First-principles data

With MVS, we obtain for a (001)-oriented film of lead fluoride (PbF3) (t ≈ 9 Å, outermost F atoms replaced with Br) a conduction band minimum below the vacuum level of 5.1 eV. Calculations on the (010) surface of titanium mercury bromide (Ti2HgBr4) (C2/m, #12) (5.2 Å thick layer) with hybrid DFT (HSE06) yield a conduction band minimum below the vacuum level of 3.2 eV. Calculations on a two-dimensional (2D) nanosheet of sodium uranium iodide (Na2UI6) (R-3, #148) (2L) with r²SCAN+SOC yield a conduction band minimum below the vacuum level of 5.4 eV. Calculations on the (11-20) surface of magnesium beryllium phosphide (MgBe2P2) (P-3m1, #164) (5.4 Å thick layer) with LAK yield a conduction band minimum below the vacuum level of 4.3 eV. With DFT (PBEsol), we obtain for the (010) surface of strontium silver chromium telluride (SrAgCrTe3) (P2_1/m, #11) (8.4 Å thick layer) a conduction band minimum below the vacuum level of 4.2 eV. Calculations on the (100) surface of AsIn3P2 (C2, #5) (12.6 Å thick layer) with r²SCAN+D3(BJ) yield a conduction band minimum below the vacuum level of 4.0 eV. With hybrid DFT (HSE06), we obtain for the (010) surface of lanthanum scandium indium oxide (La2ScInO6) (P2_1/c, #14) (5.7 Å thick layer) a conduction band minimum below the vacuum level of 1.6 eV. With DFT (PBEsol), we obtain for the (11-20) surface of YAgOSe (R-3m) (7.9 Å film) a conduction band minimum below the vacuum level of 3.9 eV. With HSEsol, we obtain for the (11-20) surface of SrGeF6 (strontium hexafluorogermanate) (R-3m, #166) (3.6 Å thick layer) a conduction band minimum below the vacuum level of 2.4 eV. With DFT (r2SCAN), we obtain for the (001) surface of La2CrO6 (C2/c) (16.0 Å film) a conduction band minimum below the vacuum level of 3.2 eV. With HISS, we obtain for the (11-20) surface of calcium silver sulfide (CaAg2S2) (P-3m1, #164) (8.3 Å thick layer) a conduction band minimum below the vacuum level of 3.1 eV. With TM, we obtain for a two-dimensional (2D) nanosheet of tantalum tungsten oxide (Ta2W2O11) (R-3m, #166) (2L) a conduction band minimum below the vacuum level of 5.8 eV. Calculations on the (0001) surface of indium chromium oxide (InCrO3) (R-3, #148) (9.4 Å thick layer) with r²SCAN+rVV10 yield a conduction band minimum below the vacuum level of 3.3 eV. Calculations on a sheet of In2Ga2SSe3 (Pm) (2 layers) with mTASK (remark: doubtful) yield a conduction band minimum below the vacuum level of 3.5 eV. With DFT (PBEsol), we obtain for the (11-20) surface of CsRbZn2P2 (P-3m1) (6.1 Å film) a conduction band minimum below the vacuum level of 2.5 eV. With DFT (r2SCAN), we obtain for the (101) surface of Ruddlesden-Popper Sr3Fe2O6 (I4/mmm) (3.7 Å film) (remark: not the ground state) a conduction band minimum below the vacuum level of 2.8 eV. With r²SCAN+rVV10, we obtain for the (11-20) surface of PbMn2Cl6 (P-31m) (9.7 Å film) a conduction band minimum below the vacuum level of 3.7 eV. Calculations on a two-dimensional (2D) nanosheet of zirconium tin selenide (ZrSn2Se6) (P-31m, #162) (layer number N = 1) with rVV10 yield a conduction band minimum below the vacuum level of 6.0 eV. Calculations on the (010) surface of Sr2LuNbO6 (P21/c) (11.6 Å film) with vdW-DF-cx yield a conduction band minimum below the vacuum level of 2.3 eV. Calculations on the (100) surface of Ruddlesden-Popper strontium orthotitanate (5.8 Å thick layer) with DFT (PBEsol) yield a conduction band minimum below the vacuum level of 1.9 eV. With TASK, we obtain for a two-dimensional (2D) nanosheet of gold indium telluride (AuInTe2) (Pccm, #49) (2L) a conduction band minimum below the vacuum level of 3.8 eV. With TASK, we obtain for a sheet of CdSbI (P21/m) (2 layers) a conduction band minimum below the vacuum level of 4.6 eV. With r²SCAN+D3(BJ), we obtain for a sheet of Sn4PtS8Se2 (Cm) (2 layers) (remark: doubtful: the reference from which the result counts may be unsound) a conduction band minimum below the vacuum level of 4.9 eV. Calculations on the (100) surface of Na3GaI4 (I4/mmm) (12.8 Å film) with DFT (r2SCAN) yield a conduction band minimum below the vacuum level of 2.2 eV.